{"compound": "ordered Ge0.125Si0.875", "space_group": "Cm, no. 8", "system": "constrained to the SnSi7 lattice", "method": "r²SCAN", "calculated band gap [eV]": 0.83}
{"compound": "K1 N2 P1", "space_group": "Fd-3m, no. 227", "method": "HSE06", "calculated band gap [eV]": 3.90}
{"compound": "Ni2Cu2Al", "space_group": "I4/mmm", "method": "r2SCAN+rVV10", "calculated band gap [eV]": 0.00}
{"compound": "Au2 Ga2 Y1", "space_group": "I4/mmm, no. 139", "method": "HSE06", "calculated band gap [eV]": 0.00}
{"compound": "Rb3WO3F3", "space_group": "R3", "method": "r²SCAN", "calculated band gap [eV]": 5.02}
{"compound": "Ge1 O8 Ti3", "space_group": "P-4m2, no. 115", "method": "PBEsol", "calculated band gap [eV]": 2.05}
{"compound": "Ge1 In1 Mn2", "space_group": "I4mm, no. 107", "method": "HSE12s", "remark": "doubtful: it relaxed to a cell whose proportions differ from the given one's by over 8%", "calculated band gap [eV]": 0.00}
{"compound": "Ag2 Au1 Ti1", "space_group": "I4/mmm, no. 139", "system": "constrained to the ScAuAg2 lattice", "method": "HISS", "calculated band gap [eV]": 0.00}
{"compound": "Lu2 O2 Sb1", "space_group": "I4/mmm, no. 139", "system": "constrained to the La2SbO2 lattice", "method": "HSE06", "calculated band gap [eV]": 0.00}
{"compound": "Fr1 I2 K1", "space_group": "R-3m, no. 166", "system": "(0001)-plane biaxial strain: +3%, cell clamped out of plane", "method": "r²SCAN", "calculated band gap [eV]": 4.06}
{"compound": "half-Heusler ZrPdSn", "system": "biaxial ε∥ = -1%, (111) plane", "method": "evGW@r2SCAN", "calculated band gap [eV]": 0.81}
{"compound": "A15 Cr3Si", "system": "(001)-plane biaxial strain: -3.6%, cell clamped out of plane", "method": "HSE06", "calculated band gap [eV]": 0.00, "experiment": "unstrained Cr3Si (A15, Pm-3n): band gap = 0 eV (metallic, no gap)"}
{"compound": "TiIr2In", "space_group": "P4/mmm", "system": "on the lattice of ScIr2In", "method": "HSE06", "calculated band gap [eV]": 0.00}
{"compound": "Hg2 Mg1 Se3", "space_group": "Cm, no. 8", "method": "HSE06", "calculated band gap [eV]": 0.96}
{"compound": "Al2 C1 N1 O1 Y1", "space_group": "R-3m, no. 166", "system": "constrained to the ScAl2CNO lattice", "method": "TASK", "calculated band gap [eV]": 0.57}
{"compound": "ordered CuGaSe0.5S1.5", "space_group": "C2, no. 5", "method": "PBEsol", "calculated band gap [eV]": 0.63, "experiment": "CuGaSe0.5S1.5 (alloy, I-42d): optical gap = 2.14 eV (temperature not clearly stated, probably 77 K, absorption)"}
{"compound": "TiRh2Ge2", "space_group": "I4/mmm", "system": "+1% biaxial strain in the (001) plane", "method": "HSE06", "calculated band gap [eV]": 0.00}
{"compound": "Cu2 Pd2 Sn1", "space_group": "I4mm, no. 107", "system": "constrained to the Au2Cu2Sn lattice", "method": "PBEsol", "calculated band gap [eV]": 0.00}
{"compound": "Br4 Cl2 Li2 Re1", "space_group": "P-1, no. 2", "method": "r²SCAN", "remark": "not the ground state", "calculated band gap [eV]": 1.85}
{"compound": "Cr1 Ir1 Ta2", "space_group": "P4/mmm, no. 123", "system": "biaxial ε∥ = -2.4%, (001) plane", "method": "AM05", "calculated band gap [eV]": 0.00}
{"compound": "BaMgB2O5", "space_group": "C2", "system": "+1% biaxial strain in the (100) plane, other dimensions held", "method": "PBEsol", "calculated band gap [eV]": 4.31}
{"compound": "delafossite YCuO2", "space_group": "R-3m, no. 166", "system": "+1% uniaxial strain parallel to [11-20]", "method": "TASK", "calculated band gap [eV]": 3.44, "experiment": "unstrained YCuO2 (phase not stated): optical gap = 3.5 eV"}
{"compound": "ordered Mg0.75Cd0.25Te0.25S0.75", "space_group": "R3m, no. 160", "method": "r²SCAN", "calculated band gap [eV]": 2.10}
{"compound": "Rh1 V2", "space_group": "Fd-3m, no. 227", "method": "r2SCAN+SOC", "calculated band gap [eV]": 0.00}